Calculated properties

Within HSE06, (V_O + F) near the interface of amorphous SiO₂ with overlying monoclinic HfO₂(001) (depth in a-SiO₂ = 2.0 Å, relative to interface 1) (remark: one site in one model) is found to have a total spin moment in charge state -1 of 0.00 μB, a length of the shortest bond formed by the F atom, with Si, charge state -1 of 1.589 Å and an IAO partial charge on F (charge state -1) of -0.55 e.
Within HSE06, a C dangling bond (backed by three Si, a C adatom over a second-layer C) with P in place of the C near the interface of SiO2 on the polar faces of 4H-SiC (0.4 Å into the amorphous SiO2 from interface 1, the Si face, (0001), of 4H-SiC against SiO2) (remark: one site in one model) is found to have a total spin moment in charge state +1 of 1 μB, a length of the shortest bond formed by the P atom, with Si, charge state +1 of 2.346 Å, an IAO partial charge on P (charge state +1) of 0.00 e and a peak single-atom spin from Hirshfeld population analysis, on P, in the +1 charge state of 0.48 μB.
a Si dangling bond (backed by two O and one Si) with added Br near the interface of SiO2 on Si(110) (1.4 Å into the amorphous SiO2 from interface 1) was studied in HSE06 (remark: one site in one model), where its total spin moment in charge state 0 equals 0.00 μB, its length of the shortest bond formed by the Br atom, with Si, charge state 0 equals 2.197 Å and its IAO partial charge on Br (charge state 0) equals -0.21 e.
a P vacancy near the interface of Al2O3 on In-terminated InP(001) (4.9 Å into the InP from interface 2, the lower cation-terminated (001) face of InP against Al2O3, at a site bonded to 4 In) was studied in HSE06 (remark: one site in one model), where its total spin moment in charge state -1 equals 0.00 μB and its minimum In–In distance across the vacancy (q = -1) equals 3.10 Å.
OH on Te's site in free-standing monolayer 2H-WTe2 was studied in HSE06 (remark: the same atoms are lower as another defect; the spin is unsure; such sites, shapes and spins missed their lab check), where its overall spin moment when the charge is -1 equals 2 μB.
Zn on the Sn site with a neighbouring S vacancy in a free-standing 1T-SnS₂ monolayer was studied in HSE06 (remark: such sites, shapes and spins missed their lab check), where its overall spin moment when the charge is +2 equals 0.0 μB, its shortest Zn–S bond length, charge state +2 equals 2.33 Å, its net Bader charge of Zn in the +2 charge state equals 0.96 e, its overall spin moment when the charge is +1 equals 1 μB, its shortest Zn–S bond length, charge state +1 equals 2.33 Å and its net Bader charge of Zn in the +1 charge state equals 0.96 e.
interstitial H at the interface between SiO₂ and Si₀.₅Ge₀.₅(001) strained to the Si lattice (amorphous SiO₂ layer, 0.6 Å away from interface 1, bonded to 2 silicon atom(s) when the charge is +1 and 1 when it is -1) was studied in HSE06 (remark: one site in one model; its rebonding leaves an atom further out short of a bond), where its total spin moment in charge state 0 equals 1 μB, its length of the shortest bond formed by the H atom, with Si, charge state 0 equals 1.493 Å, its IAO partial charge on H (charge state 0) equals -0.09 e and its peak single-atom spin from Hirshfeld population analysis, on Ge, in the 0 charge state equals 0.45 μB.
Within HSE06, V_N near the Al₂SiO₅/GaN(0001) interface (3.5 Å into the GaN from interface 2 (N-face (0001̄) GaN against Al₂SiO₅), site bonded to 4 Ga) (remark: one site in one model) is found to have a total spin moment in charge state 0 of 1 μB, a minimum Ga–Ga distance across the vacancy (q = 0) of 2.93 Å and a peak single-atom spin from Hirshfeld population analysis, on Ga, in the 0 charge state of 0.16 μB.
interstitial O near the interface of amorphous Al2O3 on amorphous In3GaZn2O8 (2.2 Å into the amorphous Al2O3 from interface 1, bonded to 1 Al + 1 In + 1 O at charge +2, bonded to 2 Al + 1 In at charge -2) was studied in HSE06 (remark: one site in one model), where its total spin moment in charge state -1 equals 1 μB, its length of the shortest bond formed by the O atom, with Al, charge state -1 equals 1.753 Å, its IAO partial charge on O (charge state -1) equals -0.80 e and its peak single-atom spin from Hirshfeld population analysis, on O, in the -1 charge state equals 0.68 μB.
a Si dangling bond (backed by two O and one Si) with added S near the interface of SiO2 on Si0.75Ge0.25(110) strained to Si (depth in a-SiO₂ = 1.4 Å, relative to interface 1) was studied in HSE06 (remark: one site in one model; the passivant also bonds to other atoms), where its total spin moment in charge state +1 equals 0.00 μB, its length of the shortest bond formed by the S atom, with Si, charge state +1 equals 2.178 Å and its IAO partial charge on S (charge state +1) equals -0.24 e.
a single oxygen vacancy flanked by 2 N that substitute for 2 O, near the interface of amorphous SiO₂ on amorphous InGaZnO₄ (depth in a-InGaZnO₄ = 6.4 Å, relative to interface 1) was studied in HSE06 (remark: one site in one model; the defect moves or rebonds away from this site), where its total spin moment in charge state +6 equals 0.00 μB.